ScP5 (space group P2_1/m) was studied in DFT-r2SCAN, where its conduction-band effective mass equals 0.47 mₑ.
Within DFT-r2SCAN, PdAg2Zn5 (space group I4/mmm) is found to have a cell volume per atom of 14.7 A^3/atom.
Within DFT-r2SCAN, CaLaAu4 (space group I-4m2) is found to have a calcium electric field gradient (Vzz) of 1.94 ×10²¹ V/m², a ηQ(Ca) of 0.00, an absolute value of eQV_zz/h at the calcium nucleus of 1.92 MHz, a maximum calcium nuclear quadrupole resonance (NQR) frequency of 0.411 MHz, a lanthanum electric field gradient (Vzz) of 4.03 ×10²¹ V/m² and a ηQ(La) of 0.00.
KCuPO4 (space group Pbca) was studied in r2SCAN+U, where its ΔEf equals -2.10 eV atom⁻¹.
ordered Hf0.75Ti0.25Pd3 (space group P4/mmm) was studied in DFT-r2SCAN, where its distance between nearest palladium atoms equals 2.77 angstrom, its Ti–Pd nearest-neighbor distance equals 2.77 angstrom and its Hf–Pd nearest-neighbor distance equals 2.79 angstrom.
TaNb2C2 (space group R-3m) was studied in DFT-r2SCAN, where its Ta 5d electron count per atom (filled states) equals 3.7, its Nb 4d electron count per atom (filled states) equals 4.0, its occupied Nb 4d band center relative to the Fermi level equals -3.08 eV, its C 2p electron count per atom (filled states) equals 3.3 and its occupied C 2p band center relative to the Fermi level equals -4.90 eV.
Within DFT-r2SCAN, ordered Sc5Ge1.5Si1.5 (space group P-62m) is found to have a Sc–Ge nearest-neighbor distance of 2.72 angstrom and a Sc–Si nearest-neighbor distance of 2.72 angstrom.
Na3SbO(PO4)2 (space group P212121) was studied in DFT-r2SCAN, where its P–O nearest-neighbor distance equals 1.49 angstrom, its Sb–O nearest-neighbor distance equals 1.94 angstrom and its Na–O nearest-neighbor distance equals 2.18 angstrom.
Within DFT-r2SCAN, TaRh4Zn3 (space group P4/mmm) is found to have a real part ε1 of the complex permittivity for 633 nm light of 11 and an ε2 at 633 nm of 23.
Mg2PdPt (space group Cmmm) was studied in DFT-r2SCAN, where its ε″ (interband, 0.5 eV) equals 28, its ε″ (interband, 0.75 eV) equals 31, its ε″ (interband, 1 eV) equals 30, its ε″ (interband, 1.25 eV) equals 23, its ε″ (interband, 1.5 eV) equals 16 and its ε″ (interband, 2 eV) equals 13.
Within r2SCAN+rVV10 shifted to the HSE06 gap, Rb3Na2Cl3F2 (space group I4/mmm) is found to have a threshold energy for direct absorption of 1 per micrometer of 6.51 eV, a calculated absorption onset energy minus bandgap of 0.27 eV, a threshold energy for direct absorption of 10 per micrometer of 7.40 eV, a linear absorption coefficient (direct transitions, 589 nm) of 0.00 per μm and a theoretical maximum power conversion efficiency of a 0.5 μm thick solar cell from direct absorption of 0.0 %.
Within r2SCAN shifted to the HSE06 gap + SOC, LiTlZnTe2 (space group C2/m) is found to have an index of refraction along a at a wavelength of 589 nm of 3.41, a n (E ∥ b, λ = 589 nm) of 3.79 and a refractive index at 589 nm normal to the ab plane of 3.89.
ordered Sr0.25Ca0.75Pd2 (space group R3m) was studied in DFT-r2SCAN, where its cell volume per atom equals 19.1 A^3/atom.
Within DFT-r2SCAN, Hf4Rh7Si6 (space group Im-3m) is found to have a N(EF) of 0.31 per eV per atom.
Within DFT-r2SCAN, Sc8GaC4 (space group I4/m) is found to have a ΔEf of -0.56 eV atom⁻¹.
SrAl2Cl8 (space group P2/c) was studied in r2SCAN+rVV10, where its Al 3p electron count per atom (filled states) equals 1.5, its Cl 3p electron count per atom (filled states) equals 5.5 and its Cl 3p-band center vs. VBM (occupied states) equals -1.37 eV.